Crystal	Symmetry	Method	Result
O9 Sb1 V3	Cc	r2SCAN	mh at 6° to [001] 5.1 m_0; b-axis hole effective mass 11 m_0; hole effective mass at 6 degrees from the direction perpendicular to the bc plane 16 m_0
Ac1 Np1 Se4 Tl2	P2/m	r²SCAN+rVV10	b-axis hole effective mass 0.28 m_0; hole effective mass along [101] 3.5 m_0
Np1 Se4 Sr1 Tl2	P2/m	r²SCAN+rVV10	hole effective mass at 8 degrees from the direction perpendicular to the ab plane 0.33 m_0; b-axis hole effective mass 0.58 m_0; hole effective mass at 8° from the a axis 1.1 m_0
Ni1 O6 Pd1 Pu1	P3̄1c	r²SCAN+U	hole eff. mass (ab plane) 3.4 m_0; hole effective mass along the c axis 16 m_0
Ag1 Cr1 F6	P1̄	r²SCAN+U+rVV10	effective hole mass at 17 degrees from the direction perpendicular to the a–c plane 4.1 m_0; effective hole mass 21° away from the [11̄1̄] direction 5.2 m_0; effective hole mass 11° away from the [011̄] direction 7.5 m_0
Br2 I2 Ta1	Immm	r²SCAN+rVV10	a-axis hole effective mass 3.4 m_0; hole effective mass along the c axis 16 m_0; b-axis hole effective mass 42 m_0
NaCrGeS3	P21/m	r²SCAN+rVV10	hole effective mass along the c axis 0.78 m_0; b-axis hole effective mass 1.1 m_0; hole effective mass along a* 3.3 m_0
TlIn2NpI6	R3	r²SCAN+rVV10	hole eff. mass (ab plane) 1.7 m_0; hole effective mass along the c axis 11 m_0
CaRe3(OH)3S4·3H2O	P-3	r²SCAN+rVV10	hole eff. mass (ab plane) 11 m_0; hole effective mass along the c axis 16 m_0
Cl3 Fr1 V1	P6₃/mmc	r²SCAN+U+rVV10	hole eff. mass (ab plane) 25 m_0; hole effective mass along the c axis 11 m_0
Ac1 Pm2 Rb3 Te6	C2/m	r²SCAN+rVV10	a-axis hole effective mass 0.48 m_0; b-axis hole effective mass 0.48 m_0; effective mass of holes along c* 2.4 m_0
LaPa3N6	P21/m	r2SCAN	b-axis hole effective mass 0.72 m_0; hole effective mass at 2 degrees from the direction perpendicular to the bc plane 1.8 m_0; mh at 2° to [001] 3.2 m_0
RbCdInP2	C2/m	r²SCAN+rVV10	b-axis hole effective mass 0.26 m_0; a-axis hole effective mass 3.1 m_0; effective mass of holes along c* 14 m_0
H1 Rb3 S1	P1̄	r²SCAN+rVV10	hole effective mass at 8° from the a axis 4.2 m_0; effective hole mass at 10 degrees from the direction perpendicular to the a–c plane 8.3 m_0; hole effective mass at 11 degrees from the direction perpendicular to the ab plane 18 m_0
C₁₂H₁₈	P1̄	r²SCAN+rVV10	effective mass of holes at 4° to the b-axis 0.74 m_0; hole effective mass at 14 degrees from the direction perpendicular to the bc plane 4.8 m_0; effective mass of holes along c* 21 m_0
Ba1 F10 S2	C2/c	r²SCAN+rVV10	hole effective mass at 16 degrees from the direction perpendicular to the ab plane 5.8 m_0; hole effective mass at 16° from the a axis 10 m_0
Ba3Sc4O9	R-3m	r2SCAN	hole eff. mass (ab plane) 1.1 m_0; hole effective mass along the c axis 3.4 m_0
P2 Se6 Sm1 Tl1	P2₁	r²SCAN+rVV10	a-axis hole effective mass 0.67 m_0; b-axis hole effective mass 1.4 m_0; hole effective mass along the c axis 4.5 m_0
C9H7ClN2S2	P21	r²SCAN+rVV10	b-axis hole effective mass 6.1 m_0; hole effective mass at 3° from the a axis 8.4 m_0; hole effective mass at 3 degrees from the direction perpendicular to the ab plane 30 m_0
B4 La1 Mo3 O12	R32	r²SCAN+U	hole eff. mass (ab plane) 9.4 m_0; hole effective mass along the c axis 18 m_0
BaAgPS4	I-4	r²SCAN+rVV10	hole eff. mass (ab plane) 1.9 m_0; hole effective mass along the c axis 4.5 m_0
As1 Cd1 Cs1 S3	P2₁/c	r²SCAN+rVV10	hole effective mass at 2 degrees from the direction perpendicular to the ab plane 2.5 m_0; hole effective mass at 2° from the a axis 7.6 m_0; b-axis hole effective mass 9.7 m_0
Ac2 Cs2 S6 U1	C2/m	r²SCAN+rVV10	b-axis hole effective mass 5.0 m_0; a-axis hole effective mass 6.4 m_0
RbUSbO6	Imma	r2SCAN	a-axis hole effective mass 1.2 m_0; b-axis hole effective mass 1.5 m_0; hole effective mass along the c axis 2.0 m_0